Simulation summary

At the r2SCAN level, Pt2RuNiSi4 (Pm, No. 6) shows a mean distance from the Ru site to its 10 nearest neighbours of 2.593 Å.